DFT results

| compound | space group | theory | magnetization M [μ_B/atom] |
|---|---|---|---|
| Ta4Os3Cu | Im-3m | PBE | 0.00 |
| NaFe2F6 | P1 | r2SCAN+U | 0.11 |
| Cr2 K1 O4 | C2/m | PBE | 0.00 |
| K2TaCl7 | C2/c | r2SCAN+rVV10 | 0.00 |
| Co1 F1 O1 | P3m1 | r2SCAN+rVV10 | 0.00 |
| BaCd(CO3)2 | P21/m | r²SCAN | 0.00 |
| H4 Mg2 Ni1 | C2/c | r2SCAN+rVV10 | 0.00 |
| Ba2BiH | I4/mmm | r2SCAN+rVV10 | 0.00 |
| Ag3 Pt1 | R-3m | r2SCAN+rVV10 | 0.00 |
| orthorhombic TiNiSi | - | PBE | 0.00 |
| CaHgPb | P63/mmc | r²SCAN | 0.00 |
| As2 Mo1 | C2/m | r²SCAN | 0.00 |
| Ca1 O4 S1 | Cmcm | PBE | 0.00 |
| Pt1 Re3 | P63/mmc | r²SCAN | 0.00 |
| B2 Fe2 Si1 | I4/mmm | r²SCAN | 0.00 |
| Al3 Hf1 Nb1 Zr2 | P-6m2 | r²SCAN | 0.00 |